First-principles data

Compound  Space group  System  Functional  Remark  Isotropic component of the phosphorus-31 hyperfine tensor [MHz]  b(³¹P) (A∥ = a + 2b) [MHz]
zincblende indium(III) phosphide  -  indium-site vacancy next to an interstitial hydrogen atom, charge -1, spin 1/2, about Cs symmetry, nucleus: P with 3 In at 2.56 Å, with the most spin  PBEsol on HSE06 geometries  the isotropic part lacks core polarization; in a test radical the isotropic part was over 25% off the all-electron value  205  177
zincblende gallium(III) phosphide  #216  tellurium dopant on a phosphorus site next to a phosphorus-site vacancy, charge +1, spin 1/2, about C1 symmetry, nucleus: P with 4 Ga at 2.33 to 2.37 Å, 2.37 Å from the atom with the most spin  HSE06  this charge is never the stable one; the isotropic part lacks core polarization  108  18.2